DFT results

We ran r2SCAN on a Ge5 Sc2 Se1 Zr1(001) slab (No. 59) and found that its workfunction is 4.93 eV.

When an Al3 Ga1 N4(011) slab (No. 6) is calculated with r2SCAN, the γ_surf is 2.28 J m-2.

When Li3 O6 Ta2 V1 (No. 63) is calculated with r2SCAN, the density ρ is 8.09 g/cm^3, the decomposition energy (negative if stable) is -6 meV atom⁻¹ and the cohesive energy Ec is 6.12 eV/atom.

When Al1 Bi1 O6 Sr2 (No. 148) is calculated with HSE06, the mean atomic volume is 12.4 Å^3/atom.